Computed values

Calculations on a Ga atom (neighbours O at 1.79, 1.86 and 1.90 Å; H at 1.59 Å; nearest metal Zn at 3.00 Å; 1.59 Å from the defect) at an O vacancy holding one H (charge -1; as H on metal; the missing O was bonded to 1 Ga and 3 Zn; nearest metals Ga at 1.7 Å, Zn at 1.8 Å, Zn at 2.3 Å, Zn at 2.6 Å and Zn at 3.1 Å) in amorphous GaZnO_x (Ga/Zn = 1/5) with HSE06 ΔSCF on r2SCAN geometries (remark: not checked against measurements; a learned potential made the glass; it may ionize in a larger cell; metals trap two of the electrons, and in HSE06 such forms are almost never as stable as charge +1; without the cell's charged background, about 0.2 eV higher per unit of positive charge) yield a Ga 2p core-level shift (CLS) from the mean Ga binding energy in the pristine film of -0.19 eV.
With LAK on r2SCAN geometries, we obtain for an In atom (bonded to 5 O; to 4 O without the defect; 3.26 Å from the defect) at an O vacancy (charge +2; the missing O was bonded to 1 In and 2 Ga; nearest metals In at 1.9 Å, Ga at 2.0 Å, Ga at 2.6 Å, Ga at 2.7 Å and In at 3.3 Å) in amorphous InGaO_x (In/Ga = 1/5) (remark: such values missed their lab check, which had only other elements; a learned potential made the glass; includes a lasting rearrangement of the glass) a nuclear quadrupole interaction constant C_Q(¹¹⁵In) of -239 MHz.
Calculations on arsenic vacancy (V_As) in the vicinity of the HfO₂/GaAs(110) interface (IF 1, upper (110) GaAs face against HfO₂, depth 5.0 Å in GaAs, NN: 4 Ga) with TASK (remark: one site in one model; the defect moves or rebonds away from this site; the same calculation in HSE06 missed its lab check) yield an ε(-1/-3) − E_VBM, GaAs of 0.78 eV.
Calculations on the band of the O-H stretch of OH bonded to Si (one mode per cell) at the reacting site after the step O-SiMe3* + SiH2Cl2 → O-SiH2Cl* + SiMe3Cl (earlier: SiMe3(NMe2) binds at O-H and loses NMe2 as HNMe2) on low-cristobalite SiO₂(101) (single-silanol coverage: 4.9 nm⁻²) (cell area 1.6 nm²) with rev-vdW-DF2 (remark: the product may have lower forms) yield an average length of the stretching bonds of 0.971 angstrom.
With DFT (r2SCAN), we obtain for a Ge dangling bond with two Ge and one Si back-bond near the SiO₂/Si₀.₂₅Ge₀.₇₅(001) interface, the Si₀.₂₅Ge₀.₇₅ relaxed (0.5 Å into the Si0.25Ge0.75 from interface 2, total charge 0, reaction: Ge• + HF → Ge-F + H) (remark: one path at one site in one model; not checked against measurements) a reaction energy (negative = exothermic) of 1.43 eV.
Calculations on a substrate-free ZrO₂ film 6 cation layers thick, cut parallel to the (101) plane of the tetragonal P42/nmc crystal (indexed on a 3.6 × 3.6 × 5.2 Å cell, with 2 H2O taken up on each face, doped with 1 Al for Zr and 1 interstitial H per 45 Å² cell, dopants in the middle layers) with r2SCAN+rVV10 (remark: not checked against measurements; the doped film is only metastable) yield an Al solution energy with α-Al2O3 and H₂O as reactants and monoclinic ZrO₂ as product of 1.177 eV per Al.
Calculations on a substrate-free (0001) slab of 4 cation planes cut from hexagonal La₂O₃ (space group P-3m1) (orientation referred to a 3.9 Å × 3.9 Å × 6.1 Å cell, 2×2 periodic cell, after adsorption of 1 NH₃ per 53 Å² on each face) with one-shot HSE06 on r2SCAN+rVV10 orbitals and geometries (remark: not checked against measurements; sensitive to the arrangement of H; the k-mesh can miss a band edge) yield an ionisation potential averaged over the two faces of 5.36 eV, a χ (mean of both faces) of 0.72 eV and a calculated bandgap (counting any surface states) of 4.6 eV.
Calculations on antipolar orthorhombic (Pbca) Hf0.5Zr0.5O2 with Y on 12.5% of the cation sites and compensating vacancies on 3.12% of the O sites (clamped to the polar phase's (001) plane at +2% biaxial strain, in its own lowest orientation, one quasi-random Hf14Zr14Y4O62 cell) with DFT (PBEsol) (remark: not checked against measurements) yield a calculated bandgap (counting any defect levels) of 3.8 eV.